Computed values

PET-OMat-S (machine-learned potential) gives CrFe5Al2 (I4/mmm) a shear modulus (Hill average) of 105.5 GPa, a Young's modulus (Hill average) of 260.6 GPa, an elastic constant C11 of 335.5 GPa, an elastic constant C12 of 41.00 GPa, an elastic constant C13 of 120.7 GPa and an elastic constant C33 of 244.2 GPa.
SevenNet-l3i5 (machine-learned potential) gives MnNi6Zn (No. 123) a shear modulus (Hill average) of 70.99 GPa, a Young's modulus (Hill average) of 186.5 GPa, an elastic constant C11 of 279.1 GPa, an elastic constant C12 of 77.73 GPa, an elastic constant C13 of 138.1 GPa and an elastic constant C33 of 233.9 GPa.
MACE-MPA-0 (machine-learned potential) predicts that BaAl4O7 (No. 15) has a shear modulus (Hill average) of 45.95 GPa, a Young's modulus (Hill average) of 118.7 GPa, a Poisson's ratio (Hill average) of 0.291, a longitudinal speed of sound in a polycrystal of 6.718 km/s, a transverse speed of sound in a polycrystal of 3.647 km/s and an elastic Debye temperature of 499.0 K.
MACE-MPA-0 (machine-learned potential) predicts that YSc2GaC (No. 123) (at the lattice parameters of YSc2AlC) has a shear modulus (Hill average) of 70.80 GPa, a Young's modulus (Hill average) of 168.3 GPa, an elastic constant C11 of 189.7 GPa, an elastic constant C12 of 51.55 GPa, an elastic constant C13 of 36.77 GPa and an elastic constant C33 of 182.8 GPa.
DFT-r2SCAN predicts that AgCd2AlSe4 (No. 121) has a shear modulus (Hill average) of 16.71 GPa, a Young's modulus (Hill average) of 45.53 GPa, an elastic constant C11 of 70.47 GPa, an elastic constant C12 of 48.42 GPa and an elastic constant C13 of 48.71 GPa.
MACE-MPA-0 (machine-learned potential) gives InGa6P7 (R3m) a shear modulus (Hill average) of 39.57 GPa, a Young's modulus (Hill average) of 101.4 GPa, an elastic constant C11 of 133.9 GPa, an elastic constant C12 of 50.47 GPa, an elastic constant C13 of 45.20 GPa and an elastic constant C33 of 145.3 GPa.
PET-OMAD-S (machine-learned potential) gives MoGe2 (No. 180) a shear modulus (Hill average) of 107.4 GPa, a Young's modulus (Hill average) of 266.9 GPa, an elastic constant C11 of 303.5 GPa, an elastic constant C12 of 78.64 GPa, an elastic constant C13 of 116.0 GPa and an elastic constant C33 of 334.6 GPa.
PET-OMat-S (machine-learned potential) predicts that Cs2NiBrCl5 (I4mm) has a shear modulus (Hill average) of 4.15 GPa, a Young's modulus (Hill average) of 11.09 GPa, an elastic constant C11 of 18.87 GPa, an elastic constant C12 of 6.06 GPa, an elastic constant C13 of 8.56 GPa and an elastic constant C33 of 17.29 GPa.
PET-OMAD-S (machine-learned potential) gives Y4IrTe3 (No. 65) (Imma-ordered) a shear modulus (Hill average) of 30.18 GPa, a Young's modulus (Hill average) of 78.53 GPa, a highest zone-centre vibration of the computed cell of 191.5 cm⁻¹, a Poisson's ratio (Hill average) of 0.301, a longitudinal speed of sound in a polycrystal of 3.862 km/s and a transverse speed of sound in a polycrystal of 2.061 km/s.
SevenNet-0 (machine-learned potential) gives CsKSe (No. 129) a shear modulus (Hill average) of 5.64 GPa, a Young's modulus (Hill average) of 14.87 GPa, an elastic constant C11 of 18.59 GPa, an elastic constant C12 of 8.25 GPa, an elastic constant C13 of 11.15 GPa and an elastic constant C33 of 30.29 GPa.
DFT-r2SCAN predicts that Ba2PbS3 (No. 164) (at the lattice parameters of Ba2CaS3) has a shear modulus (Hill average) of 27.95 GPa, a Young's modulus (Hill average) of 72.29 GPa, an elastic constant C11 of 92.63 GPa, an elastic constant C12 of 33.60 GPa and an elastic constant C13 of 47.20 GPa.
EAM (force field) predicts that Co4PtNi4 (I4/mmm) has a shear modulus (Hill average) of 68.03 GPa, a Young's modulus (Hill average) of 181.8 GPa, an elastic constant C11 of 301.8 GPa, an elastic constant C12 of 94.94 GPa, an elastic constant C13 of 161.5 GPa and an elastic constant C33 of 229.2 GPa.
SevenNet-0 (machine-learned potential) predicts that Ba2RuCdN (P4/mmm) (on the lattice of Ba2RuZnN) has a shear modulus (Hill average) of 17.66 GPa, a Young's modulus (Hill average) of 47.55 GPa, an elastic constant C11 of 66.74 GPa, an elastic constant C12 of 22.49 GPa, an elastic constant C13 of 35.72 GPa and an elastic constant C33 of 209.7 GPa.
PET-MAD-S 1.6 (machine-learned potential) predicts that La2SbTe (No. 227) has a shear modulus (Hill average) of 25.31 GPa, a Young's modulus (Hill average) of 65.42 GPa, an elastic constant C11 of 128.6 GPa, an elastic constant C12 of 14.44 GPa, an elastic constant C44 of 13.64 GPa and a Poisson's ratio (Hill average) of 0.292.
PET-OMat-S (machine-learned potential) predicts that CrWNi10 (No. 8) has a shear modulus (Hill average) of 77.75 GPa, a Young's modulus (Hill average) of 207.3 GPa, a Poisson's ratio (Hill average) of 0.333, a longitudinal speed of sound in a polycrystal of 5.542 km/s, a transverse speed of sound in a polycrystal of 2.771 km/s and an elastic Debye temperature of 413.1 K.
PET-MAD-S 1.6 (machine-learned potential) predicts that Ba4SrTe5 (R-3m) has a shear modulus (Hill average) of 18.71 GPa, a Young's modulus (Hill average) of 46.78 GPa, an elastic constant C11 of 54.86 GPa, an elastic constant C12 of 16.19 GPa, an elastic constant C13 of 22.65 GPa and an elastic constant C33 of 48.22 GPa.
DFT-PBEsol predicts that FeSn2TaO8 (No. 71) (remark: not the ground state) has a shear modulus (Hill average) of 88.52 GPa, a Young's modulus (Hill average) of 231.2 GPa, a largest spin moment on one atom of 3.903 μB, a Poisson's ratio (Hill average) of 0.306, a longitudinal speed of sound in a polycrystal of 6.654 km/s and a transverse speed of sound in a polycrystal of 3.520 km/s.
PET-MAD-S 1.6 (machine-learned potential) gives Ga5AlN3As3 (No. 8) a shear modulus (Hill average) of 57.48 GPa, a Young's modulus (Hill average) of 146.2 GPa, a Poisson's ratio (Hill average) of 0.272, a Vickers hardness (empirical estimate) of 8.679 GPa, a longitudinal speed of sound in a polycrystal of 5.787 km/s and a transverse speed of sound in a polycrystal of 3.240 km/s.
PET-OMat-S (machine-learned potential) predicts that RhPd3 (Cmmm) has a shear modulus (Hill average) of 62.56 GPa, a Young's modulus (Hill average) of 168.1 GPa, a Poisson's ratio (Hill average) of 0.344, a longitudinal speed of sound in a polycrystal of 4.731 km/s, a transverse speed of sound in a polycrystal of 2.310 km/s and an elastic Debye temperature of 313.6 K.
MACE-MPA-0 (machine-learned potential) gives Mn3Ga (Pmm2) a shear modulus (Hill average) of 55.98 GPa, a Young's modulus (Hill average) of 137.8 GPa, an energy relative to the P63/mmc structure of 44.17 meV/atom, a Poisson's ratio (Hill average) of 0.231, a longitudinal speed of sound in a polycrystal of 4.496 km/s and a transverse speed of sound in a polycrystal of 2.659 km/s.
PET-OMat-S (machine-learned potential) gives Sn4Zr4CN (C2/m) a shear modulus (Hill average) of 37.64 GPa, a Young's modulus (Hill average) of 99.58 GPa, a Poisson's ratio (Hill average) of 0.323, a longitudinal speed of sound in a polycrystal of 4.435 km/s, a transverse speed of sound in a polycrystal of 2.269 km/s and an elastic Debye temperature of 280.4 K.
MACE-MPA-0 (machine-learned potential) gives Sc2PAs (R-3m) a shear modulus (Hill average) of 63.22 GPa, a Young's modulus (Hill average) of 154.1 GPa, an elastic constant C11 of 169.6 GPa, an elastic constant C12 of 43.61 GPa, an elastic constant C13 of 57.95 GPa and an elastic constant C33 of 163.4 GPa.
PET-OMat-S (machine-learned potential) predicts that Zr2NbRh2 (No. 71) (at the lattice parameters of Zr2NbCo2) has a shear modulus (Hill average) of 41.79 GPa, a Young's modulus (Hill average) of 118.8 GPa, a Poisson's ratio (Hill average) of 0.421, a longitudinal speed of sound in a polycrystal of 5.735 km/s, a transverse speed of sound in a polycrystal of 2.117 km/s and an elastic Debye temperature of 277.5 K.
MACE-MPA-0 (machine-learned potential) gives MoSi (P213) a shear modulus (Hill average) of 83.47 GPa, a Young's modulus (Hill average) of 221.2 GPa, an elastic constant C11 of 328.0 GPa, an elastic constant C12 of 152.5 GPa, an elastic constant C44 of 80.74 GPa and a Poisson's ratio (Hill average) of 0.325.